Calculated properties

r²SCAN+rVV10 predicts that GaMe3 adsorbed on amorphous Si3N4 with 4.3 F and 4.3 NH per nm² (intact molecule, surface coverage 0.86 nm^-2) (remark: not checked against measurements; one small patch, and a learned potential made the glass; the surface is metastable, as it has a lower form) has an adsorption energy (negative if bound) of -0.78 eV.

r²SCAN ΔSCF gives the metal atom (of those within 4 Å) whose 1s level changes most at interstitial H (charge +1) in amorphous InGaZnO4 of low density (5.24 g/cm³) (remark: not checked against measurements; a learned potential made the glass; without the cell's charged background, about 0.2 eV higher per unit of positive charge; most sites include a lasting rearrangement of the glass) a core-level In 3d binding-energy shift (relative to its element's mean in the defect-free film, mean over 7 sites where that is In) of 0.24 eV, a core-level In 3d binding-energy shift (relative to its element's mean in the defect-free film, lowest of 7 sites where that is In) of -0.11 eV and a core-level In 3d binding-energy shift (relative to its element's mean in the defect-free film, highest of 7 sites where that is In) of 0.65 eV.

r²SCAN with semicore states gives an O atom (bonded to 3 Ga at 1.83 to 2.17 Å) in amorphous In-Ga mixed oxide with a molar In-to-Ga ratio of 1:5 (quenched, defect-free, sample ID 4) (remark: such values missed their lab check; a learned potential made the glass) a quadrupole coupling C_Q of ¹⁷O of 4.78 MHz.

RPBE predicts that a single osmium atom on the (110) face of tungsten (remark: the same calculation in r2SCAN+rVV10 missed its lab check on metal adatoms) has an adsorption energy from the free atom (negative if bound) of -7.261 eV.

GGA-PBEsol gives the band of the Si-O stretch of OH bonded to Si (mixed with the bend of OH bonded to Si; motion of the slab's own bonds; 5 modes per cell) at the reacting site before the step O-SiMe3* + Sn(NMe2)4 → O-Sn(NMe2)3* + SiMe3(NMe2) (earlier: SiMe3(NMe2) binds at O-H and loses NMe2 as HNMe2) on (101)-oriented alpha-cristobalite SiO2 with 4.9 Q3 Si-OH surface sites per nm² (1.6 nm² supercell) (remark: not checked against measurements) an infrared intensity (per cell, field normal to the surface) of 320 km/mol.

LAK on r²SCAN geometries predicts that an O atom (neighbours In at 2.04 Å (which has 4 O), In at 2.07 Å (5 O), In at 2.13 Å (5 O); 2.83 Å from the defect) at an O vacancy (charge +2; the missing O was bonded to 3 In; nearest metals In at 2.3 Å, In at 2.4 Å, In at 3.3 Å, In at 3.4 Å and In at 4.0 Å) in In2O3 in the amorphous phase (remark: such values missed their lab check; a learned potential made the glass; includes a lasting rearrangement of the glass) has a quadrupole coupling C_Q of ¹⁷O of 4.42 MHz and a field-gradient asymmetry η of 0.75.

optB88-vdW//rev-vdW-DF2 gives MoOF4 adsorbed on F-precovered Mo(110) with 10.7 F atoms per nm² (1.12 nm² surface supercell) (remark: the same calculation in rev-vdW-DF2 missed its lab check on clean surfaces; the layer rearranges into a higher form than its reference, and a lower one may exist; an adsorbed state may be short-lived; the layer has a lower arrangement that the search missed) an adsorption energy (negative if bound) of -2.41 eV.

r²SCAN ΔSCF on r²SCAN+rVV10 geometries gives an N atom (bonded to H, C and Si, and to Zr of the surface) of intact adsorbed SiH2(NHtBu)2 on ZrO2(-111) (monoclinic, hydroxylated, bridging OH at 4.5 nm⁻²) (coverage = 0.75/nm2) (remark: not checked against measurements; a bond of the surface opens) a core-level N 1s binding-energy shift (relative to N bonded to H, C and Si in gaseous SiH2(NHtBu)2) of -0.55 eV, an initial-state part of the N 1s shift (relative to N bonded to H, C and Si in gaseous SiH2(NHtBu)2) of 0.92 eV and a final-state (screening) part of the N 1s shift (relative to N bonded to H, C and Si in gaseous SiH2(NHtBu)2) of -1.47 eV.

LAK on r²SCAN geometries predicts that an O atom (bonded to 3 Ga; to 4 Ga without the defect; 1.97 Å from the defect) at an O vacancy (charge +2; the missing O was bonded to 3 Ga; nearest metals Ga at 1.9 Å, Ga at 1.9 Å, Ga at 2.0 Å, Ga at 3.1 Å and Ga at 3.2 Å) in Ga2O3 in the amorphous phase (remark: such values missed their lab check; a learned potential made the glass; the sign means little, as η is near 1) has a quadrupole coupling C_Q of ¹⁷O of 2.91 MHz.

r²SCAN ΔSCF on r²SCAN+rVV10 geometries predicts that an O atom (in C4H13N2OZr; bonded to H and Zr) of the adsorbed product of the step O-Zr(NMe2)3* + H2O → O-Zr(NMe2)2(OH)* + HNMe2 (earlier: Zr(NMe2)4 binds at O-H and loses NMe2 as HNMe2) on hydroxylated (-111) face of monoclinic-phase HfO2 bearing 2.3 terminal and 2.3 bridging OH groups per square nanometer (coverage = 0.76/nm2) (remark: not checked against measurements; the product may have lower forms) has a core-level O 1s binding-energy shift (relative to O bonded to 2 H in gaseous H2O) of -3.27 eV, an initial-state part of the O 1s shift (relative to O bonded to 2 H in gaseous H2O) of -0.19 eV and a final-state (screening) part of the O 1s shift (relative to O bonded to 2 H in gaseous H2O) of -3.08 eV.

HISS + one-dimensional multiphonon theory with HSE06 coupling predicts that Sn replacing La in hexagonal La2O3 [P-3m1] (net magnetization 0 μB (q = +1), 1 μB (q = 0), metastable geometry for q = +1) (remark: one charge is never the lowest (negative U); other routes probably dominate; such values missed their lab check badly, and real capture can be far faster) has a direct multiphonon capture cross-section at 300 K (electron capture at charge +1) of 1.6e-17 cm².

r²SCAN predicts that substitutional Zn on the Ir site in amorphous Ir45Ta55 (arithmetic mean over sites) (remark: a learned potential made the glass) has a Bader charge of Zn of 0.00 e, a Bader volume of Zn of 12.6 Å³, a magnetic moment of Zn of 0 μB and a distance from Zn to its nearest atom of 2.55 Å.

RPBE//rev-vdW-DF2 gives Co(CO)3(NO)(ads) → Co(CO)2(NO)(ads) + CO(ads) on CoSi(100) (Co/Si termination, Co precoverage 20.5 nm⁻²) (1.17 nm² surface supercell) (remark: an adsorbed state may be short-lived; it may split as it lands) an activation barrier from the adsorbed reactant of 0.03 eV.

CCSD(T)//ωB97X-D3(BJ) predicts that the gas-phase ion-pair formation e⁻ + PMe2(tBu) → PMe2⁻ + tBu⁺ + e⁻ (remark: not checked against measurements) has a thermochemical threshold energy at 0 K of 9.05 eV.

LAK on r²SCAN geometries predicts that a Ga atom (bonded to 4 O; 2.81 Å from the defect) at an O vacancy (charge 0; the missing O was bonded to 2 Ga and 1 Zn; nearest metals Ga at 1.6 Å, Zn at 1.7 Å, Ga at 2.8 Å, Zn at 3.0 Å and Ga at 3.2 Å) in amorphous Ga-Zn mixed oxide with a molar Ga-to-Zn ratio of 1:1 (remark: such values missed their lab check; a learned potential made the glass; the sign means little, as η is near 1) has a quadrupole coupling C_Q of ⁷¹Ga of 26.7 MHz.

HSE06 ΔSCF on r²SCAN geometries gives an In atom (with a share of the trapped electrons; neighbours O at 2.11, 2.17, 2.20, 2.27 and 2.34 Å; nearest metal In at 2.87 Å; 2.09 Å from the defect) at an O vacancy (charge 0; the missing O was bonded to 3 In; nearest metals In at 1.7 Å, In at 2.1 Å, In at 3.4 Å, In at 3.6 Å and In at 3.8 Å) in amorphous In-Zn mixed oxide with a molar In-to-Zn ratio of 2:1 (remark: not checked against measurements; a learned potential made the glass; it may ionize in a larger cell) a core-level In 3d binding-energy shift (relative to its element's mean in the defect-free film) of -0.71 eV.

HISS predicts that oxygen vacancy (V_O) in the vicinity of the HfO2/Ge(001) interface (in amorphous HfO2, 0.4 Å from interface 1, where the upper (001) face of Ge meets HfO2) (remark: one site in one model; shallow levels aren't counted) has a stable charge across the gap of Ge of 0.00 e.

DD-PBE0 on HSE06 geometries gives the O-Mg pair (O_C–Mg_C) in C [Fd-3m] (charge state +1, total spin 3/2, point group approx. Cs) (remark: such values missed their lab check; the ground state is unsure; not corrected for spin contamination; D's sign means little) a zero-field splitting D (spin-spin part only) of -708 MHz and a size of the zero-field splitting E (spin-spin part only) of 211 MHz.

r²SCAN on r²SCAN+rVV10 geometries gives a surface Si atom (bonded to 3 Si, and to C of the adsorbate; 2.0 Å below the adsorbate-free surface's top heavy atom) beside reacted GaMe3 (split into C2H6BrGa (with Br from the slab, with no bond to the surface) and CH3 (on Si)) on Si(100)-(2×1), with one Br on each dimer atom (coverage 0.85 per nm²) (remark: other products may be lower) a Bader charge of Si (ground state) of 0.92 e and a Bader charge of Si (with the core hole, counting its charge) of -0.64 e.

optB86b-vdW on r²SCAN geometries predicts that La on V's site in V2AlC [P63/mmc] (remark: not checked against measurements) has a solution energy (against bulk La and bulk V) of 4.79 eV.

r²SCAN+rVV10 gives monolayer PbSnS2 in the SnS structure, Sn and S on top, Pb and S at the bottom (concerted switching of the whole cell at fixed lattice vectors, s the path length through all atomic coordinates) (remark: not checked against measurements) a polar displacement of the metals along the armchair axis at s = 0.1 Å of 0.20 Å, a polar displacement of the metals along the armchair axis at s = 0.21 Å of 0.13 Å, a polar displacement of the metals along the armchair axis at s = 0.28 Å of 0.08 Å, a polar displacement of the metals along the armchair axis at s = 0.38 Å of -0.01 Å, a polar displacement of the metals along the armchair axis at s = 0.44 Å of -0.06 Å and a polar displacement of the metals along the armchair axis at s = 0.52 Å of -0.12 Å.

r²SCAN predicts that interstitial Ir in zinc-blende GaAs [F-43m] (charge -1) has a Bader charge of Ga (one atom 0.5 Å from the defect's centre) of 0.74 e, a Bader charge of As (one atom 2.5 Å from the defect's centre) of -0.66 e, a Bader charge of As (mean over 2 atoms 2.6 Å from the defect's centre) of -0.66 e, a Bader charge of Ga (mean over 2 atoms 3.0 Å from the defect's centre) of 0.66 e, a Bader charge of Ga (one atom 3.1 Å from the defect's centre) of 0.67 e and a Bader charge of As (mean over 2 atoms 3.6 Å from the defect's centre, the lower in value of 2 sorts there) of -0.61 e.

r²SCAN+rVV10 on rev-vdW-DF2 geometries gives an ordered monolayer of the carboxylic acid C7HF5O2 (R-COOH → RCOO* + ½ H2, R = pentafluorophenyl) on clean nickel (111) surface (packing density 2.75 molecules/nm², 1 per supercell) (remark: not checked against measurements) a reaction energy per molecule (from the uncoated surface and the gas, negative if favourable) of -1.51 eV and a work function of the uncoated surface of 5.01 eV.

harmonic transition-state theory on RPBE//rev-vdW-DF2 predicts that the reaction Ti(cyclo[CCHCHCHCH])(N(CH3)2)3* → Ti(N(CH3)2)3* + cyclo[CCHCHCHCH]* on Si/Ti-terminated C54-TiSi2(131) (axes a < b < c) (remark: the barrier may be too low, as DFT didn't follow the whole path) has a log10 of the backward rate constant in s⁻¹ (300 °C, per site at unit coverages) of -9.6.

optB86b-vdW on r²SCAN geometries predicts that Na diffusion via vacancies in Ag [Fm-3m] (substitutional on the Ag site, paired with V_Ag) (remark: the same calculation in r2SCAN missed its lab check on differences between solutes) has an activation energy of diffusion with equilibrium vacancies of 1.47 eV and an activation energy of diffusion at a fixed vacancy concentration of 0.52 eV.

TASK on r²SCAN geometries gives MgZnO2 (Pmc2₁) with 12.5% Ga substitution for Zn (2.6×10²¹ cm⁻³) (periodically doped ordered alloy, neutral impurities, r2SCAN cell parameters from before doping, excluding SOC) (remark: not checked against measurements) a Fermi level above the conduction band edge (undoped host with as many electrons in rigid bands) of 1.484 eV and a density of states at the Fermi level (undoped host with as many electrons in rigid bands) of 3.4e+21 per eV per cm³.

transition-state theory on HSE06-D3(BJ)//r²SCAN+rVV10 gives the reaction InCl3(g) → InCl2* + Cl* (dissociative adsorption; InCl2 goes to the Ge rest atom and Cl to the Ge adatom) at an adatom and the nearest rest atom (bare Ge and bare Ge) on adatom-reconstructed clean Ge(111)-2×2 (surface cell area 1.66 nm²) (remark: r2SCAN+rVV10 missed its lab check on barriers; the saddle may be that of another motion) a log10 of the rate constant of crossing the barrier in s⁻¹ (from the adsorbed state, 300 °C) of 9.6, a log10 of the rate constant of crossing the barrier in s⁻¹ (from the adsorbed state, 400 °C) of 10.0 and a log10 of the rate constant of crossing the barrier in s⁻¹ (from the adsorbed state, 500 °C) of 10.3.

PBE0-D3(BJ)/SMD//B3LYP-D4 with 12 explicit outer waters predicts that H⁺ release from aqueous [ScF2(H2O)4]⁺ to form dissolved [ScF2(OH)(H2O)3] (remark: the same calculation in ωB97M-V/SMD missed its lab check; the method's mean absolute error on like measurements is 2.2 log units) has a pKa at 25 °C of 10.1.

r²SCAN gives cleavage through a sheet of Cl on N sites in the (100) plane of TiN [Fm-3m] (2.79 Cl per nm² or 1 per 4 primitive cells of the plane, neutral cell, cut between atomic planes 2.12 Å apart, with Ti and N outermost on both sides) (remark: not checked against measurements) a change in the relaxed work of separation per Cl atom (its segregation energy from the crystal to the new surface, negative if it embrittles) of -4.50 eV, a relative change in the relaxed work of separation (from the pure crystal's) of -68.0 % and a relaxed work of separation (both faces together) of 0.945 J/m².

PBEsol ΔSCF on r²SCAN+rVV10 geometries gives a Cl atom (bonded to Si, and to Rh of the surface; one of 2 alike) of intact adsorbed SiMe2Cl2 on bare Rh(111) surface (coverage = 1.01/nm2) (remark: not checked against measurements; at best metastable, as a reacted form is lower) a core-level Cl 2p3/2 binding-energy shift (relative to Cl bonded to Si in gaseous SiMe2Cl2, after adding the adsorbate-free surface's work function) of -0.54 eV.

rev-vdW-DF2 predicts that the band of the symmetric C-H stretch of CH3 bonded to In (2 modes per cell) at the reacting site after the step InMe3 → InMe2* + Me* on pristine Ru(0001) (1.0 nm² supercell) (remark: such values missed their lab check in r2SCAN+rVV10; the product may have lower forms) has a harmonic wavenumber (intensity-weighted mean) of 2938 cm-1.

LAK on r²SCAN geometries gives an O atom (neighbours In at 2.09 Å (which has 5 O), In at 2.13 Å (4 O), In at 2.14 Å (5 O), In at 2.43 Å (7 O); 2.78 Å from the defect) at an O vacancy (charge +1; the missing O was bonded to 2 In and 1 Ga; nearest metals In at 1.8 Å, In at 2.2 Å, Ga at 2.8 Å, In at 3.2 Å and In at 3.5 Å) in a-InGaZnO (In:Ga:Zn = 10:1:1) (remark: not checked against measurements; a learned potential made the glass; it may ionize in a larger cell; this form is never the stable one in HSE06) an isotropic ¹⁷O hyperfine coupling of -66.8 MHz, a principal ¹⁷O hyperfine value (smallest in size) of -54.5 MHz, a principal ¹⁷O hyperfine value (middle in size) of -55.0 MHz and a principal ¹⁷O hyperfine value (largest in size) of -91.0 MHz.